First-principles data

Formula	System	Functional	Remark	Initial-state In 1s binding-energy shift (relative to its element's mean in the defect-free film) [eV]	Initial-state In 1s binding-energy shift (relative to the same atom without the defect) [eV]
amorphous InGaZnO4 cooled from the melt at 270 K/ps	In atom (bonded to 6 O; 3.49 Å from the defect) at an O vacancy holding one H (charge +1; as H on metal; the missing O was bonded to 2 In and 1 Ga; nearest metals Ga at 1.9 Å, In at 2.1 Å, In at 2.5 Å, Ga at 3.5 Å and In at 3.5 Å)	DFT-r2SCAN	not checked against measurements; a learned potential made the glass; without the cell's charged background, about 0.2 eV higher per unit of positive charge; with the core hole its sign may differ	-0.24	0.01